r2SCAN run on YFe2Co9 [P4/mbm] finished: density of states at the Fermi level = 0.90 per eV per atom
r2SCAN+rVV10 run on Cs5NiAs2 [Cmcm] finished: density of states at the Fermi level = 0.098 per eV per atom
r2SCAN run on SrPdZrS3 [P21/m] finished: density of states at the Fermi level = 0.13 per eV per atom
r2SCAN run on Nb2MnGa3 [R-3m] finished: density of states at the Fermi level = 0.40 per eV per atom